Computed values

According to r2SCAN+rVV10, Ta incorporated on the Mg sublattice (Ta(Mg)) in tetragonal MgZnSe₂ (P4̄m2) (alloy with an ordered atomic arrangement) has a shortest Ta–Se bond length, q = +3 of 2.42 Å, a displacement of Ta from the lattice site in charge state +3 of 0.01 Å, a shortest Ta–Se bond length, q = +2 of 2.47 Å, a displacement of Ta from the lattice site in charge state +2 of 0.00 Å, a shortest Ta–Se bond length, q = +1 of 2.53 Å and a displacement of Ta from the lattice site in charge state +1 of 0.01 Å.